DFT results

## monoclinic CuF4Pb (No. 15)
r2SCAN+rVV10 results
density: 6.91 g/cm³
energy above competing phases: 11 meV/atom
cohesive energy: 4.03 eV/atom

## monoclinic AsH9N2O4 (No. 14)
r2SCAN+rVV10 results
formation energy: -0.85 eV per atom
observed: formation enthalpy -1181.6 kJ/mol, or -0.7654 eV/atom (single crystal, 298.15 K)

## tetragonal AuCl2Rb (No. 140)
r2SCAN+rVV10 results
density: 5.10 g/cm³
energy above competing phases: 37 meV/atom
cohesive energy: 3.14 eV/atom

## tetragonal Al4AuCaZn2 (No. 123)
r2SCAN meta-GGA results
shear modulus: 40 GPa
Young's modulus: 104 GPa

## double perovskite NiO6RuY2
r2SCAN meta-GGA results
magnetic moment: 0.00 μB per atom

## MnOs2O6 (P321)
r2SCAN meta-GGA results
volume: 10.8 Å³ per atom

## triclinic CoMn2O6Ta (No. 1)
r2SCAN meta-GGA results
formation energy: -2.21 eV per atom

## orthorhombic vanadium trioxide (V2O3) (No. 36)
DFT (PBE) results
density: 3.06 g/cm³
energy above competing phases: 213 meV/atom
cohesive energy: 6.09 eV/atom
states at Fermi level: 0.24 per eV per atom
observed: V2O3 (R-3c): cohesive energy 6.2 eV per atom (heat of atomization of crystalline solid); V2O3 (corundum, R-3c): density 4.87 g/cm³ (given as specific gravity)

## orthorhombic C2CoPu (No. 38)
r2SCAN meta-GGA results
magnetic moment: 0.00 μB per atom

## ZrAgZn (P63/mmc)
DFT (PBEsol) results
magnetic moment: 0.00 μB per atom

## CoThI6 (P-31c)
r2SCAN+U+rVV10 results
magnetic moment: 0.00 μB per atom

## antifluorite Na2Se (Fm-3m)
HSE06 hybrid DFT results
calculated least direct gap: 3.05 eV

## chalcopyrite MgP2Sn
DD-r2SCANH with spin-orbit coupling results
excess of the least direct gap over the band gap by DD-r2SCANH: 0.00 eV

## CsNiF4 (P4/n)
r2SCAN+U results
remark: the magnetic order is undecided
magnetic moment: 0.17 μB per atom

## orthorhombic NdO3Sm (No. 36)
r2SCAN meta-GGA results
formation energy: -3.65 eV per atom

## LuAuSb (P63/mmc)
r2SCAN meta-GGA results
shear modulus: 30 GPa
Young's modulus: 81 GPa

## monoclinic ILiO6Sr2 (No. 12)
r2SCAN meta-GGA results
density: 5.42 g/cm³
energy above competing phases: -42 meV/atom
cohesive energy: 4.37 eV/atom

## CdB2O4 (C2/c)
HSE06 hybrid DFT results
calculated least direct gap: 5.70 eV

## orthorhombic I4K2Mg (No. 65)
r2SCAN+rVV10 results
density: 3.23 g/cm³
energy above competing phases: 51 meV/atom
cohesive energy: 2.79 eV/atom

## hexagonal CuMg3Si2Y3 (No. 189)
r2SCAN meta-GGA results
bulk modulus: 73 GPa

## monoclinic BKSe3Tl2 (No. 11), gap: HSE06, wavelength: 589, thickness: 500
r2SCAN with independent particles and HSE06's gap results
spread of the onset of absorption between polarisations: 0.56 eV
absorption coefficient at 589 nm: 0.53 per μm
limiting solar efficiency of a film 500 nm thick: 16.3 %
electronic permittivity by independent particles: 6.73

## orthorhombic Bi2CaMgRb2 (No. 49)
r2SCAN+rVV10 results
density: 4.69 g/cm³
cohesive energy: 2.54 eV/atom

## hexagonal LiTcO4·3H2O (No. 186)
r2SCAN+rVV10 results
calculated band gap: 3.92 eV

## hexagonal GeIrU (No. 189)
r2SCAN meta-GGA results
remark: the magnetic order is undecided
magnetic moment: 0.00 μB per atom